Compound, Space group, Case, Method, Remark, Result
BeZn3S4, R3m, "neutral Zn vacancy (site 2 of 3), 32-atom cell", PBEsol, -, calculated widest band gap in the vicinity of the Fermi level 2.558 eV; calculated energy gap between occupied and unoccupied states 0.000 eV
Sn2HfS5Se, Cm, -, rev-vdW-DF2, -, mh* (harmonic average over directions) 0.426 m_e
MoW2(10-10) surface, P-3m1, 3.8 Å slab, PBE, -, average DOS within approximately ±0.2 eV of the Fermi level 0.990 states/eV per atom
AlInSb2(11-20) surface, R3m, 11.1 Å slab, HSE06@PBE, -, electron affinity (EA) 3.9 eV
ε-TaN(10-10) surface, P-62m, 7.5 Å slab, PBEsol, "doubtful: the k-mesh, or the interpolation on it, may be too coarse", average DOS within approximately ±0.2 eV of the Fermi level 0.386 states/eV per atom
Be5MgB4O12, P2/m, -, PBEsol, -, mh* (harmonic average over directions) 1.808 m_e
CoFeB, Fmmm, -, PBE, -, magnetic moment 1.0 Bohr magnetons per atom
Cd2Zn2HfSrSb4, P2/m, -, PBEsol, -, E_form -0.2 eV per atom